DFT results

[HSE06 on r2SCAN geometries] InGaZnO₄ quenched into the amorphous state at 270 K ps⁻¹, Ga atom (neighbours O at 1.79, 1.89 and 1.90 Å; nearest metal Ga at 2.98 Å; 1.7 Å from the defect) with the most spin in its sphere at an O vacancy (charge +1; the missing O was bonded to 1 In, 1 Ga and 2 Zn; nearest metals Ga at 1.7 Å, In at 2.4 Å, Zn at 2.4 Å, Zn at 2.9 Å and Zn at 3.4 Å) (remark: not checked against measurements; a learned potential made the glass; the structure isn't a minimum in HSE06; this method's Ga and In couplings were 30 to 70% too small in two measured radicals; the isotropic part lacks core polarization; this form is never the stable one in HSE06): isotropic ⁶⁹Ga hyperfine coupling = 1501 MHz, principal ⁶⁹Ga hyperfine value (smallest in size) = 1434 MHz, principal ⁶⁹Ga hyperfine value (middle in size) = 1440 MHz, principal ⁶⁹Ga hyperfine value (largest in size) = 1627 MHz
[LAK on r2SCAN geometries] amorphous Ga2O3, Ga atom (neighbours O at 1.83, 1.83, 1.91, 2.06 and 2.12 Å; nearest metal Ga at 3.11 Å; 5.07 Å from the defect) at an O vacancy holding one H (charge 0; as H on metal; the missing O was bonded to 3 Ga; nearest metals Ga at 1.6 Å, Ga at 2.0 Å, Ga at 2.1 Å, Ga at 3.3 Å and Ga at 3.4 Å) (remark: not checked against measurements; a learned potential made the glass; the isotropic part lacks core polarization; this form is never the stable one in HSE06): isotropic ⁶⁹Ga hyperfine coupling = 75.2 MHz, principal ⁶⁹Ga hyperfine value (smallest in size) = 72.6 MHz, principal ⁶⁹Ga hyperfine value (middle in size) = 72.8 MHz, principal ⁶⁹Ga hyperfine value (largest in size) = 80.1 MHz